Within TM, ZrIrSi [Pnma] (remark: doubtful: it includes the strain energy of another functional's geometry) is found to have an energy relative to the P-62m structure of -35.49 meV/atom.
Within RPA@r²SCAN, cubic TiO is found to have an energy relative to the P-62m structure of 225.7 meV/atom.